DFT results

[PBEsol] Ca3YNi8 (space group Cm), neutral Ca antisite on the Ni site (site 2 of 4), 36-atom supercell, elemental reference states: formation enthalpy = 2.29 eV
[r2SCAN] Mg4Au2Sn (space group R-3m), neutral Sn-site vacancy, 28-atom supercell, elemental reference states: formation enthalpy = 0.25 eV
[PET-MAD-S 1.6 (machine-learned potential)] CaIrPtSi2 (space group P4/nmm), neutral Pt-on-Ir antisite, 30-atom cell, from the pure elements: formation enthalpy = 0.01 eV
[MACE-MPA-0 (machine-learned potential)] ordered In0.875Ga0.125P0.5As0.5 (space group Pmm2), neutral In-site vacancy (site 2 of 4), 32-atom supercell, elemental reference states: formation enthalpy = 2.30 eV
[PBEsol] MgBeZn2Te4 (space group P3m1), neutral Zn-site vacancy (site 2 of 2), 32-atom supercell, elemental reference states (remark: doubtful): formation enthalpy = 2.01 eV
[HSE06] Al4P3As (space group Pmm2), neutral As vacancy, 32-atom cell, from the pure elements: formation enthalpy = 4.33 eV
[r2SCAN] Cd6SSe5 (space group Cmmm), neutral Cd vacancy (site 4 of 4), 24-atom cell, from the pure elements: formation enthalpy = 2.72 eV
[r2SCAN+SOC] Ta6NbMo (space group Cmmm), neutral interstitial C, 32-atom supercell, elemental reference states (remark: doubtful: it includes the strain energy of another functional's geometry): formation enthalpy = -1.30 eV
[PBEsol] Mg4RhPd2Au (space group R-3m), neutral Mg antisite on the Rh site, 32-atom supercell, elemental reference states (remark: doubtful): formation enthalpy = 0.92 eV
[PET-OMat-S (machine-learned potential)] Ge2Si3C3 (space group Amm2), neutral Si-site vacancy (3-fold site), 32-atom supercell, elemental reference states: formation enthalpy = -0.30 eV
[optB88-vdW] ordered Mg0.25Cd0.25Zn0.5Se (space group P3m1), neutral Cd antisite on the Mg site, 32-atom supercell, elemental reference states (remark: doubtful: it includes the strain energy of another functional's geometry): formation enthalpy = 1.62 eV
[PBEsol] WIr7 (space group Fm-3m), neutral W-site vacancy, iridium-rich, 32 atoms/cell (remark: doubtful): formation enthalpy = 1.12 eV
[optB88-vdW] ordered Hg0.5Zn0.5Se (space group Pmn21), neutral Se self-interstitial, 32-atom supercell, elemental reference states (remark: doubtful: it includes the strain energy of another functional's geometry): formation enthalpy = 1.75 eV
[PBEsol] LaPdCd (space group P31m), neutral Cd antisite on the La site, 27-atom supercell, elemental reference states: formation enthalpy = 1.53 eV
[HSE06] MgZrNb2O8 (space group C2), neutral Mg antisite on the Nb site (site 1 of 2), 24-atom supercell, elemental reference states (remark: doubtful: it includes the strain energy of another functional's geometry): formation enthalpy = 8.74 eV
[r2SCAN] Sr2MgPd4Sb3 (space group P-4m2), neutral Pd-site vacancy (site 1 of 3), 30-atom supercell, elemental reference states: formation enthalpy = 1.12 eV
[r2SCAN+D3(BJ)] NbW2ReSe8 (space group Imm2), neutral Se vacancy (site 4 of 4), 24-atom cell, from the pure elements: formation enthalpy = 3.11 eV
[HSE06] ordered W0.25Mo0.75S0.5Te1.5 (space group Cm), neutral Te-site vacancy (site 5 of 6), 24-atom supercell, elemental reference states (remark: doubtful: it includes the strain energy of another functional's geometry): formation enthalpy = 2.95 eV
[r2SCAN] Ba2Ti2O5 (space group P4/mmm), neutral Ti-site vacancy, 36-atom supercell, elemental reference states: formation enthalpy = 3.04 eV
[r2SCAN] Ca2Pd4InSb3 (space group P-4m2), neutral In antisite on the Pd site (site 3 of 3), 30-atom supercell, elemental reference states: formation enthalpy = 1.45 eV
[PBEsol] TiCu3S4 (space group I-42m), neutral Cu-site vacancy (site 2 of 2), 32-atom supercell, elemental reference states: formation enthalpy = 1.47 eV
[PET-MAD-S 1.6 (machine-learned potential)] YNbNi2Sn2 (space group R3m), neutral Nb-site vacancy, 24-atom supercell, elemental reference states: formation enthalpy = 2.71 eV
[PET-OMAD-S (machine-learned potential)] NbWMo6 (space group P4/mmm), neutral W vacancy, 32-atom cell, from the pure elements: formation enthalpy = 3.34 eV
[PET-OMAD-S (machine-learned potential)] SrMg2Rh (space group R3m), neutral Mg-on-Rh antisite, 32-atom cell, from the pure elements: formation enthalpy = 1.44 eV
[PBEsol] BaCu2S2 (space group Pnma), neutral S vacancy (site 2 of 2), 40-atom cell, from the pure elements: formation enthalpy = 3.32 eV
[BEEF-vdW] Pb3SnSe4 (space group Pmn21), neutral Se-site vacancy (site 3 of 3), 32-atom supercell, elemental reference states (remark: doubtful: it includes the strain energy of another functional's geometry): formation enthalpy = 2.19 eV
[HSE06] PtZn3 (space group C2/m), neutral Zn-site vacancy (site 2 of 3), platinum-rich, 32 atoms/cell (remark: doubtful: it includes the strain energy of another functional's geometry): formation enthalpy = 0.23 eV
[PBEsol] Ti3TaC (space group C2/m), neutral Ta-site vacancy, 30-atom supercell, elemental reference states: formation enthalpy = 2.38 eV
[rVV10] W3VS4Se4 (space group Cm), neutral W-site vacancy (site 1 of 3), 24-atom supercell, elemental reference states: formation enthalpy = 4.38 eV
[LDA] CdHg5Se2Te4 (space group Cm), neutral Te antisite on the Se site (next to 4 Hg), 36-atom supercell, elemental reference states (remark: doubtful: it includes the strain energy of another functional's geometry): formation enthalpy = 0.01 eV
[HSE06] NiAg2Zn5 (space group I4/mmm), neutral Ni-site vacancy, 32-atom supercell, elemental reference states (remark: doubtful: it includes the strain energy of another functional's geometry): formation enthalpy = 0.91 eV
[MACE-MPA-0+D3(BJ) (machine-learned potential)] CdMg4ZnO6 (space group Cm), neutral Cd self-interstitial, 36-atom supercell, elemental reference states: formation enthalpy = 3.81 eV